formula, case, functional, remark, result
an extra Ru atom in amorphous Sc2O3, "charge +1, mean over cells' lowest sites", r²SCAN, a learned potential made the glass, Bader charge on the Ru atom 0.64 e; total spin moment of the cell 1 Bohr magnetons
adsorbate-free Ru (0001) facet, "surface Ru atom (bonded to 9 Ru, and to O of the adsorbate; 0.1 Å above the adsorbate-free surface's top heavy atom; one of 2 alike) beside intact adsorbed (3-aminopropyl)triethoxysilane, coverage = 0.63/nm2", r2SCAN on r2SCAN+rVV10 geometries, -, "ground-state q_Bader(Ru) 0.07 e; Bader atomic charge q(Ru) in the core-hole final state, hole charge counted -0.20 e"